transport of a substitutional Cu atom with an accompanying vacancy on the Al sublattice along the Σ3 (111)[1-10] symmetric tilt grain boundary of CsCl-prototype IrAl by DFT (r2SCAN) (remark: not checked against measurements) => segregation energy from the same defect in bulk IrAl (negative if bound) 2.64 eV